First-principles data

Zr33.33O66.67 glass, point defect Mg_i, mean over sites / DFT-HSE06 (remark: this method failed its lab check; a learned potential made the glass; only 1 of 6 sites gave a value) / Hubbard correlation energy U_eff of the center with charge +1 0.48 eV
Hf33.33O66.67 glass, point defect Sn_Hf, mean over sites / DFT-HSE06 (remark: this method failed its lab check; a learned potential made the glass) / Hubbard correlation energy U_eff of the center with charge -1 -1.33 eV